DFT results

## the reaction cyclo[CCH(O)CH2CHCHCH]* + O* → cyclo[CCH(O)CHCHCHCH]* + OH* on Ru(10-11)
rev-vdW-DF2 results
remark: not checked against measurements
surface reaction energy ΔE, each adsorbate in its own cell: 0.11 eV